First-principles data

Within r2SCAN+rVV10, an N atom (bonded to 2 C and Zr) of intact adsorbed Zr(NEtMe)4 on clean CoSi₂(111) surface with Si–Co–Si trilayer termination (coverage 0.91 per nm²) is found to have a shortest bond length N-C of 1.45 Å, a longest bond length N-C of 1.46 Å, a bond length N-Zr of 2.12 Å and a height above the adsorbate-free surface's top heavy atom of 4.0 Å.
An O atom (bonded to 3 In and 1 Zn; 3.21 Å from the defect) at interstitial H (charge +1; as a hydroxyl; nearest metals In at 2.6 Å, In at 2.7 Å, In at 2.8 Å, Ga at 2.8 Å and Zn at 2.9 Å) in a-InGaZnO₄ cooled at a rate of 270 × 10¹² K/s was studied in LAK on r2SCAN geometries (remark: such values missed their lab check; a learned potential made the glass; includes a lasting rearrangement of the glass), where its quadrupole coupling C_Q of ¹⁷O equals 2.41 MHz.
A Zn atom (neighbours O at 1.93, 1.97, 2.05 and 2.05 Å; nearest metal Ga at 3.16 Å; 2.48 Å from the defect) at interstitial H (charge +1; as a hydroxyl; nearest metals Zn at 2.4 Å, Zn at 2.5 Å, Zn at 2.6 Å, In at 2.8 Å and In at 3.6 Å) in amorphous In-Ga-Zn-O (In:Ga:Zn = 4:2:3) was studied in LAK on r2SCAN geometries (remark: such values missed their lab check; a learned potential made the glass; includes a lasting rearrangement of the glass), where its quadrupole coupling C_Q of ⁶⁷Zn equals -10.9 MHz and its field-gradient asymmetry η equals 0.79.
An N atom (in a molecule with no bond to the surface; bonded to 2 C and Sn; one of 4 alike) of intact adsorbed Sn(NMe2)4 on amorphous SiO2 with 4.1 Si-CH3 per nm² (coverage 0.69 per nm²) was studied in PBEsol ΔSCF on r2SCAN+rVV10 geometries (remark: its lab check passed, but had no case like this; one small patch, and a learned potential made the glass), where its core-level N 1s binding energy (from the vacuum level of the adsorbate-free surface, calibrated to one measured line) equals 402.91 eV.
the surface reaction H₂O_ads → OH_ads + H_ads on single-crystal Mo(110) was studied in RPBE//rev-vdW-DF2 (remark: not checked against measurements), where its reaction energy (each species adsorbed separately) equals -1.17 eV.
One Ne atom in C₉₆H₅₄ model of a-C:H at 36 at% H (at one cell's bottleneck, centred 1.65 Å from the nearest atom of the undisturbed glass, closest contact Ne to H 1.85 Å) was studied in rev-vdW-DF2 on r2SCAN+rVV10 geometries (remark: not checked against measurements; the glass is a bond-switching model), where its barrier to permeation (highest point of the easiest path through the glass, relative to the free gas) equals 0.96 eV and its barrier to diffusion (highest point of the easiest path through the glass, relative to the lowest site) equals 1.02 eV.
A Ga dopant on a Si site in zincblende GeSi (in the growth that favours it most, with chemical potentials relative to the elements of 0 eV for Ga and 0 eV for Si) was studied in r2SCAN with HSE06 band edges (remark: not checked against measurements), where its formation energy with Fermi level at valence band top (charge -1) equals 0.56 eV and its formation energy with Fermi level in mid gap equals 0.01 eV.
Within rev-vdW-DF2//r2SCAN+rVV10, atomic O adsorbed on hydroxylated monoclinic HfO2(001), with 7.6 bridging OH per nm² (coverage 0.95 per nm²) (remark: not checked against measurements) is found to have an adsorption energy (negative if bound) of -2.64 eV and an adsorption energy (against half a free O2 molecule) of 0.44 eV.
A Co dopant on an Al site in corundum (Al₂O₃) was studied in DD-RSH-CAM, where its distance from the Co atom to its nearest neighbour, O (charge -1) equals 1.97 Å, its displacement of the Co atom from the lattice site (charge -1) equals 0.11 Å, its distance from the Co atom to its nearest neighbour, O (charge -2) equals 2.05 Å and its displacement of the Co atom from the lattice site (charge -2) equals 0.06 Å.
gaseous W(PH3)⁻ (quartet, rearranged, anion of: (phosphine)tungsten) was studied in ωB97X-D3(BJ), where its zero-point energy equals 0.557 eV, its lowest harmonic wavenumber equals 280 cm-1 and its highest harmonic wavenumber equals 2298 cm-1.
Within harmonic transition-state theory on optB88-vdW//rev-vdW-DF2, cyclo[CH₂CHCHCHCHCH]* → C₆H₆* + H* on Ru(0001) (remark: the same calculation in rev-vdW-DF2 missed its lab check on barriers) is found to have a log10 of the forward rate constant in s⁻¹ (200 °C) of 8.7, a log10 of the forward rate constant in s⁻¹ (300 °C) of 9.5, a log10 of the forward rate constant in s⁻¹ (400 °C) of 10.1 and a log10 of the backward rate constant in s⁻¹ (300 °C, per site at unit coverages) of 3.3.
Within optB88-vdW//rev-vdW-DF2, PtAl₂(111) (space group Fm-3m, no. 225) (outer planes as cut: Al/Al/Pt/Al at depths of 0.0/1.7/2.6/3.4 Å) (remark: not checked against measurements) is found to have a work function of 4.53 eV.
Within DFT-r2SCAN, cation-codoped polar orthorhombic Hf₀.₅Zr₀.₅O₂ containing Sc (12.5% of cation sites) and Nb (12.5% of cation sites) (stress-free, one quasi-random Hf12Zr12Sc4Nb4O64 cell, single domain, axis 1 the long one and 3 along the polarization as counted from fluorite) (remark: not checked against measurements) is found to have a piezoelectric constant e33 of -1.49 C/m², a piezoelectric constant e31 of -2.59 C/m², a piezoelectric constant e32 of -1.95 C/m², a piezoelectric constant e15 of -0.46 C/m² and a piezoelectric constant e24 of 0.70 C/m².
an isolated pair of neutral Na and Zr atoms (lowest electronic state found, classical scattering by the repulsive part of the potential, by centre-of-mass energy) was studied in scalar-relativistic MP2 (remark: not checked against measurements; less sure, as one determinant describes the pair poorly), where its momentum-transfer cross section (at 100 eV) equals 3.46 Å², its momentum-transfer cross section (at 300 eV) equals 1.90 Å², its momentum-transfer cross section (at 1000 eV) equals 0.945 Å² and its momentum-transfer cross section (at 3000 eV) equals 0.435 Å².
Within r2SCAN + T-matrix and Boltzmann transport, a N dopant on a C site in β-SiC (charge +1, no free-carrier scattering, 1e20 defects/cm³) (remark: this method missed its lab check on dopants that give free carriers; the change in the bonds probably reaches beyond the atoms calculated) is found to have a mean phonon-defect scattering rate from the mass change alone (2 THz) of 0.00033 ns⁻¹, a mean phonon-defect scattering rate from the mass change alone (3 THz) of 0.0017 ns⁻¹, a mean phonon-defect scattering rate from the mass change alone (4 THz) of 0.0058 ns⁻¹, a mean phonon-defect scattering rate from the mass change alone (6 THz) of 0.034 ns⁻¹, a mean phonon-defect scattering rate from the mass change alone (8 THz) of 0.16 ns⁻¹ and a mean phonon-defect scattering rate from the mass change alone (12 THz) of 0.22 ns⁻¹.
Within r2SCAN+rVV10 on rev-vdW-DF2 geometries, an ordered monolayer of the phosphonic acid C6H7O3P (R-PO(OH)2 → RPO3H* + H*, R = phenyl, H* on a surface anion) on bare monoclinic ZrO2(-111) (remark: not checked against measurements; a small difference, which magnifies errors; at one density or more, protons moved, so the layer isn't quite the equation's product) is found to have a reaction energy per added molecule (on going from 2.25 to 4.51 per nm², negative if favourable) of -2.2 eV.
Within r2SCAN+rVV10, a short-circuited WN(0001)/GaN(0001)/WN(0001) capacitor with a wurtzite film and W-terminated electrodes (8 cation planes thick, NiAs-type WN strained to fit the film, single domain) (remark: not checked against measurements; an interface reacted) is found to have an out-of-plane strain in the film's middle (relative to the bulk at the same in-plane lattice) of 0.0 %.
Within DFT-r2SCAN, a Mo atom (bonded to 3 O at 2.21 to 2.30 Å and 7 Mo at 2.60 to 3.25 Å; in the electrode's outer plane) in a stack of Mo(110)/a-Al₂O₃/Mo(110) stack with 6.2 extra O atoms per nm² (remark: one small model of the interface; the stack has a lower, rebuilt form) is found to have a Bader charge of Mo (ground state) of 0.68 e.
Within PBEsol + harmonic transition-state theory on rescaled r2SCAN geometries and vibrations, H hopping between interstitial positions in Ta₂N (space group P-31m, no. 162) (no tunneling, in the fastest direction, within the (001) plane, under 1 bar of H2, as if the solution stayed dilute and no compound formed) (remark: not checked against measurements; reaching this path from the most stable site may cost more) is found to have a log10 of the permeability in atoms/(m s) (100 °C) of 10.0, a log10 of the permeability in atoms/(m s) (400 °C) of 13.9 and a log10 of the permeability in atoms/(m s) (800 °C) of 15.7.
Within r2SCAN+rVV10, the band of the antisymmetric deformation of SiH3 bonded to Ge (2 modes per cell) at the reacting site after the step SiH3Cl(g) → SiH3* + Cl* (at neighbouring atoms of two dimers in one row (bare Ge and bare Ge)) on otherwise H-terminated Si(001)-2×1 (2.4 nm² cell) (remark: the product may have lower forms) is found to have a harmonic wavenumber of the band's lowest mode of 929 cm-1 and a harmonic wavenumber of the band's highest mode of 942 cm-1.
An O atom (bonded to 1 Ga and 2 Zn; 2.88 Å from the defect) at interstitial H (charge -1; as H on metal; nearest metals Ga at 1.6 Å, Ga at 2.3 Å, Zn at 2.6 Å, Zn at 3.1 Å and Zn at 3.3 Å) in amorphous In-Ga-Zn-O (In:Ga:Zn = 1:3:6) was studied in HSE06 on r2SCAN geometries (remark: such values missed their lab check; a learned potential made the glass; usually not the lowest form at this charge), where its quadrupole coupling C_Q of ¹⁷O equals 5.66 MHz.
the gas-phase dissociation BH2(OSiMe3) → BH2 + OSiMe3 was studied in CCSD(T)//ωB97X-D3(BJ) (remark: not checked against measurements), where its bond dissociation energy at 0 K equals 6.59 eV.
S_ad on free-standing ML 2H-MoS₂ at 4% tensile biaxial strain was studied in DFT-HSE06, where its most stable charge with Fermi level in mid gap equals 0.00 e and its only stable charge equals 0.00 e.
pseudomorphic Al/MgO(100) with a clean substrate surface was studied in DFT-PBEsol (remark: the same calculation in r2SCAN+rVV10 missed its lab check on wetting), where its energy per atom to add monolayer 1 from the unstrained bulk metal (negative if it wets) equals 0.86 eV, its energy per atom to add monolayer 2 from the unstrained bulk metal equals 0.12 eV, its energy per atom to add monolayer 3 from the unstrained bulk metal equals 0.06 eV, its change in surface energy from the first monolayer, against the bulk metal equals 1.57 J/m² and its binding energy per atom of the first monolayer against free atoms (positive if bound) equals 2.94 eV.